First-principles data

Compound	Symmetry	Case	Functional	Remark	Substitution energy [eV]
Mg₂TiGeO₆	No. 146	Hf_Ti defect, substitution level 1/4	PET-OMat-S (machine-learned potential)	-	-1.01
GaAl₅P₃As₃	No. 156	Zn_Al defect (site 3 of 5), substitution level 1/20	DFT-PBEsol	-	1.20
Co₃Ni₂Si₁₀	No. 2	Fe_Ni defect, substitution level 1/4	DFT-PBE	doubtful: it includes the strain energy of another functional's geometry	0.50
B20 PtAl	No. 198	Ga_Al defect, substitution level 1/16	DFT-PBE	-	0.84
AsSb₃STe₂Se₃	No. 8	Ti_Sb defect (next to 2 S, 2 Se and 1 Te), substitution level 1/9	DFT-r2SCAN	doubtful: it includes the strain energy of another functional's geometry	-1.69
SiC	No. 156	B_C defect (site 2 of 5), substitution level 1/20	PET-OMAD-S+D3(BJ) (machine-learned potential)	-	2.06
α-quartz GeO₂	No. 152	F_O defect, substitution level 1/18	r2SCAN+D3(BJ)	-	1.63
WMo₃Se₂Te₆	No. 187	I_Se defect, substitution level 1/6	PET-OMat-S (machine-learned potential)	doubtful: it includes the strain energy of another functional's geometry	1.00